[r2SCAN meta-GGA] tetragonal AuRh4La2As3 (space group #115): interband ε2 (3 eV) = 12, interband ε2 (5 eV) = 8.5
[r2SCAN meta-GGA] orthorhombic Ag3La (space group #63): interband ε2 (0.5 eV) = 73, interband ε2 (0.75 eV) = 49, interband ε2 (1 eV) = 34, interband ε2 (1.25 eV) = 27, interband ε2 (1.5 eV) = 21, interband ε2 (2 eV) = 12
[r2SCAN meta-GGA] orthorhombic Zn9Pt2La3 (space group #71): interband ε2 (3 eV) = 9.9, interband ε2 (5 eV) = 7.8
[r2SCAN meta-GGA] cubic AuAgCu2 (space group #225): interband ε2 (0.5 eV) = 64, interband ε2 (0.75 eV) = 14, interband ε2 (1 eV) = 5.1, interband ε2 (1.25 eV) = 2.4, interband ε2 (1.5 eV) = 1.5, interband ε2 (2 eV) = 4.8